DFT results

GaAs (F-43m), As replacing Ga at the As-core Frank partial of vacancy type, partial with b = 1/3⟨111⟩ bounding a (111) stacking fault, ξ ∥ ⟨110⟩, lowest-energy core of those found, 1 defect per 16.0 Å of line length | HSE06 on r2SCAN geometries (remark: the same calculation in r2SCAN missed its lab check in Si; the clean core has a lower form, which was corrected for) | binding energy to the dislocation (positive if they attract, Fermi level 0.26 eV above the valence band): 0.76 eV | binding energy to the dislocation (positive if they attract, Fermi level 1.22 eV above the valence band): 1.67 eV